Formula & Case & Functional & Remark & Highest harmonic eigenfrequency of the guest with the glass immobilised [cm⁻¹] & 2nd highest harmonic eigenfrequency of the guest with the glass immobilised [cm⁻¹] & Guest harm. vib. freq. (3rd highest, glass fixed) [cm⁻¹] \\
\hline
amorphous Nb2O5 & one Kr atom, at one cell's lowest site, centred 2.88 Å from the nearest atom of the undisturbed glass, closest contact Kr to O 2.97 Å, at rest & r²SCAN+rVV10 & a learned potential made the glass & 100 & 80 & 40 \\